Simulation summary

According to DFT (r2SCAN), the (310) surface of MgAlSiAs3 in C2221 has an ionization potential (IP) of 5.54 eV.
At the r2SCAN+D4 level, a (101)-oriented SbTeBr surface in Pnma shows an ionization potential (IP) of 5.71 eV.
According to r2SCAN+rVV10, a (100)-oriented W4Li2O8I3Br7 surface in P-1 has an ionization potential (IP) of 6.26 eV.
At the r2SCAN+rVV10 level, a (100)-oriented As2S3 surface in C2 shows an ionization potential (IP) of 6.03 eV.
According to r2SCAN+rVV10, a (010)-oriented Cd3HgSe4 surface in Pmn21 has an ionization potential (IP) of 5.88 eV.
At the r2SCAN+rVV10 level, a (110)-oriented Ga2CdGeAs4 surface in Pmn21 shows an ionization potential (IP) of 5.15 eV.
According to DFT (r2SCAN), the (110) surface of In2TeO6 in P42/mnm has an ionization potential (IP) of 7.48 eV.
At the DFT (r2SCAN) level, the (010) surface of NaAlF4 in Cmcm shows an ionization potential (IP) of 8.19 eV.
At the DFT (r2SCAN) level, a (100)-oriented Si2ON2 surface in Aea2 shows an ionization potential (IP) of 7.06 eV.
At the DFT (r2SCAN) level, the (010) surface of AlOF in Pmn21 shows an ionization potential (IP) of 7.52 eV.
According to r2SCAN+rVV10, a (100)-oriented NiAs2S4 surface in P21/c (non-spin-polarized) has an ionization potential (IP) of 5.31 eV.
At the r2SCAN+rVV10 level, a (11-20)-oriented Be4ZnTe5 surface in R3m shows an ionization potential (IP) of 5.46 eV.
At the r2SCAN+rVV10 level, a (110)-oriented AgGe2AsP2 surface in Cmc21 shows an ionization potential (IP) of 5.22 eV.
According to DFT (r2SCAN), a (100)-oriented Sn7GeO16 surface in Immm has an ionization potential (IP) of 7.75 eV.
At the DFT (r2SCAN) level, a (010)-oriented AlCdSiAs3 surface in Cc shows an ionization potential (IP) of 5.33 eV.
At the r2SCAN+rVV10 level, the (010) surface of Ga2Te3 in Cc shows an ionization potential (IP) of 5.09 eV.